HSE06 gives a (110) slab of Mg2Sc3Cu intermetallic (space group P4/mmm, no. 123) (thickness t = 6.9 Å) a vacuum work function of 3.3 eV.